monoclinic Sn2TeSe4S2 [No. 5]
functional: rVV10
bulk modulus K: 32 GPa

monoclinic Nb2TaSe6H3 [No. 8]
functional: rVV10
average volume per atom: 17.4 Å^3/atom